{"compound": "Ga₂Te₅", "space_group": "Cmc2₁", "system": "uniaxial [100] strain of +1.6%", "method": "r2SCAN+D3(BJ)", "mean atomic volume [Å3/atom]": 32.5}
{"compound": "SrGeS3", "space_group": "Pm-3m", "method": "vdW-DF2", "mean atomic volume [Å3/atom]": 25.4}
{"compound": "MgInF₅", "space_group": "C2/c", "method": "MACE-MPA-0 (machine-learned potential)", "mean atomic volume [Å3/atom]": 13.7}
{"compound": "In₄As₃PS₄", "space_group": "Cm", "method": "PET-OMAD-S (machine-learned potential)", "mean atomic volume [Å3/atom]": 21.1}